crystal	symmetry	system	method	remark	result
MgPb2I6	C2/m	+3% uniaxial strain along [010]	optB88-vdW	-	volume 41.7 Å³/atom
ordered Si<sub>0.75</sub>Ge<sub>0.25</sub>SSe	Imm2, #44	-	SCAN	doubtful	harmonic mean of the directional hole effective masses 1.112 m_0
Al<sub>2</sub>InBaGe	Imm2, #44	-	r2SCAN+D3(BJ)	doubtful: it includes the strain energy of another functional's geometry	enthalpy of formation -0.33 eV/atom
LaCu2Pt3	Cmmm	-	GGA-PBEsol	-	softest optical mode frequency at q = 0 (negative if unstable) 61.91 cm-1; electron-phonon coupling constant λ 0.314; electron mean free path at 300 K 9.240 nm
Al<sub>2</sub>GaMgSr	Imm2, #44	-	SevenNet-l3i5 (machine-learned potential)	-	bulk elastic modulus 46 GPa
Zn<sub>2</sub>La<sub>2</sub>AsSbO<sub>2</sub>	P4mm, #99	-	HSE	-	softest optical mode frequency at q = 0 (negative if unstable) 55.98 cm-1
Sn<sub>2</sub>CdSe<sub>2</sub>Te	P3m1, #156	+1.5% biaxial strain in the (0001) plane	HSE	-	computed bandgap energy 0.20 eV
AgMnSc<sub>2</sub>C	P4/mmm, #123	+0.5% uniaxial strain along [001]	r²SCAN	-	length of lattice vector a 4.566 Å; lattice parameter c 3.915 Å; crystallographic density D<sub>x</sub> 5.385 g/cm3; mean nearest-neighbour (NN) spacing 2.298 Å; shortest Mn nearest-neighbour distance 1.958 Å; maximum first-shell Mn–neighbour separation r<sub>max</sub> 1.958 Å